First-principles data

We ran r2SCAN with HSE06's shift on melt-quenched amorphous Ge5S48Te47 (remark: a learned potential made the glass) and found that its refractive index at 1550 nm is 3.714. We ran r2SCAN on melt-quenched amorphous 63.3SiO2–25.4Al2O3–11.3TiO2 (mol%) (remark: a learned potential made the glass) and found that its calculated band gap including tail states is 2.91 eV. When amorphous As27Ge18Si14S41 is calculated with a learned potential, the dens. is 3.036 g/cm³, the atom density is 36.29 atoms/nm³ and the average number of nearest neighbors per atom is 2.888. We ran r2SCAN with HSE06's shift on amorphous B50N50 at 2.152 g/cm³ (remark: a learned potential made the glass; this method failed a lab check: refractive index) and found that its refractive index at 633 nm is 1.967. When melt-quenched amorphous 53.8In2O3–24.6ZnO–21.5SiO2 (mol%) is calculated with r2SCAN with HSE06's shift (remark: a learned potential made the glass), the refractive index at 633 nm is 2.017. We ran r2SCAN with HSE06's shift on amorphous Zn38In32Si30 oxide (remark: a learned potential made the glass) and found that its refractive index at 633 nm is 1.828. We ran r2SCAN with HSE06's shift on melt-quenched amorphous 50Al2O3–36.1SiO2–13.9Y2O3 (mol%) (remark: a learned potential made the glass) and found that its calculated optical band gap Eg from the Tauc plot is 6.09 eV and its refractive index at 633 nm is 1.682. When melt-quenched amorphous 60Ta2O5–30Nb2O5–10Y2O3 (mol%) is calculated with r2SCAN with HSE06's shift (remark: a learned potential made the glass), the calculated optical band gap Eg from the Tauc plot is 4.34 eV and the refractive index at 633 nm is 2.091. We ran r2SCAN with HSE06's shift on melt-quenched amorphous Ge10Te70S20 (remark: a learned potential made the glass) and found that its refractive index at 1550 nm is 4.273. When amorphous Ge28Te48Se24 is calculated with r2SCAN with HSE06's shift (remark: a learned potential made the glass), the refractive index at 1550 nm is 3.483. When melt-quenched amorphous 66.7SiO2–27.3B2O3–6P2O5 (mol%) is calculated with r2SCAN with HSE06's shift (remark: a learned potential made the glass), the calculated optical band gap Eg from the Tauc plot is 7.82 eV and the refractive index at 633 nm is 1.465. When amorphous Ge9Te53S38 is calculated with r2SCAN+rVV10 (remark: a learned potential made the glass), the dens. is 4.535 g/cm³, the elastic modulus is 17.8 GPa, the average number of nearest neighbors per atom is 2.30, the mean bond length is 2.520 Å and the formation energy relative to the pure elements is 0.0210 eV per atom. We ran r2SCAN on amorphous B68Y32 oxide (remark: a learned potential made the glass) and found that its εs is 8.54. We ran r2SCAN on melt-quenched amorphous Si0.53Al0.34Ca0.13O1.236N0.309 (remark: a learned potential made the glass) and found that its εs is 7.20. When melt-quenched amorphous 78ZnO–22In2O3 (mol%) is calculated with r2SCAN with HSE06's shift (remark: a learned potential made the glass), the refractive index at 633 nm is 2.173. We ran r2SCAN with HSE06's shift on amorphous Si52Al48 oxynitride with 50% N (remark: a learned potential made the glass) and found that its calculated optical band gap Eg from the Tauc plot is 5.12 eV and its refractive index at 633 nm is 1.852. When amorphous Sb15Ge14Se36S35 is calculated with r2SCAN+rVV10 (remark: a learned potential made the glass), the dens. is 3.869 g/cm³, the elastic modulus is 15.6 GPa, the average number of nearest neighbors per atom is 2.49, the mean bond length is 2.395 Å and the formation energy relative to the pure elements is -0.151 eV per atom. When amorphous Nb94Ti6 oxide is calculated with r2SCAN with HSE06's shift (remark: a learned potential made the glass), the calculated optical band gap Eg from the Tauc plot is 4.13 eV. When melt-quenched amorphous Hf0.67Sc0.28Al0.05O0.734N0.734 is calculated with r2SCAN with HSE06's shift (remark: a learned potential made the glass), the calculated optical band gap Eg from the Tauc plot is 3.19 eV and the refractive index at 633 nm is 2.446. We ran r2SCAN with HSE06's shift on amorphous As20Ge15Se45Te20 (remark: a learned potential made the glass; this method failed a lab check: Tauc gap, between like materials) and found that its calculated optical band gap Eg from the Tauc plot is 1.29 eV. When melt-quenched amorphous 33.3Bi2O3–66.7TiO2 (mol%) is calculated with r2SCAN+rVV10 (remark: a learned potential made the glass), the dens. is 6.709 g/cm³, the elastic modulus is 75.3 GPa, the ⟨CN_cation⟩ is 5.68, the mean bond length is 2.144 Å and the formation energy relative to the pure elements is -2.42 eV per atom. We ran r2SCAN on amorphous As48Ge20Te17S15 (remark: a learned potential made the glass) and found that its εs is 18.1. We ran r2SCAN on melt-quenched amorphous 76.5SiO2–13.6Y2O3–9.9Al2O3 (mol%) (remark: a learned potential made the glass) and found that its εs is 7.25. When melt-quenched amorphous Al0.4Si0.4Y0.2O1.035N0.443 is calculated with r2SCAN (remark: a learned potential made the glass), the εs is 9.34. When melt-quenched amorphous 66.7SiO2–26.7B2O3–6.7P2O5 (mol%) is calculated with r2SCAN with HSE06's shift (remark: a learned potential made the glass), the calculated optical band gap Eg from the Tauc plot is 7.90 eV and the refractive index at 633 nm is 1.467. When amorphous Ge25Sb20Se39Te16 is calculated with r2SCAN (remark: a learned potential made the glass), the εs is 25.5. When melt-quenched amorphous Si0.5Al0.4B0.1O1.026N0.483 is calculated with r2SCAN (remark: a learned potential made the glass), the εs is 6.46. When amorphous Si51Ca49 oxynitride with 48% N is calculated with r2SCAN (remark: a learned potential made the glass), the εs is 11.9. We ran r2SCAN+rVV10 on amorphous Si54La40B6 oxynitride with 35% N (remark: a learned potential made the glass) and found that its dens. is 4.470 g/cm³, its elastic modulus is 91.8 GPa, its ⟨CN_cation⟩ is 5.15, its mean bond length is 2.149 Å and its formation energy relative to the pure elements is -2.61 eV per atom. We ran r2SCAN on melt-quenched amorphous 88.9SiO2–11.1B2O3 (mol%) (remark: a learned potential made the glass) and found that its εs is 3.72. We ran r2SCAN+rVV10 on amorphous As26Ge18Se56 (remark: a learned potential made the glass) and found that its dens. is 4.354 g/cm³, its elastic modulus is 18.3 GPa, its average number of nearest neighbors per atom is 2.62, its mean bond length is 2.413 Å and its formation energy relative to the pure elements is -0.104 eV per atom. When melt-quenched amorphous Si0.79Al0.13Y0.08O0.758N0.758 is calculated with r2SCAN (remark: a learned potential made the glass), the εs is 7.92.